Simulation summary

With DFT-r2SCAN, we obtain for a neutral missing Ga atom in ordered In0.5AlGa0.5O3 [R3, No. 146] (simulation box of 40 atoms) a total spin magnetic moment of the cell of 3 Bohr magnetons and a highest spin moment of any atom of 0.582 Bohr magnetons.
With DFT (LDA), we obtain for the (001) face of Ba2O3Zn [C2/c, No. 15] (12.4 Å thick film) (remark: doubtful: it includes the strain energy of another functional's geometry) a surface formation energy of 1.12 J/m2.
Calculations on Bi substituting for Se (site 1 of 3) in a sheet of PdTa2S3Se3 (1 in 9) with DFT-PBEsol (remark: doubtful: it includes the strain energy of another functional's geometry) yield a ΔE_sub of 1.45 eV.
Calculations on BaO6SnSrTi [Pmmm, No. 47] with DFT (LDA) yield a compression modulus of 182 GPa.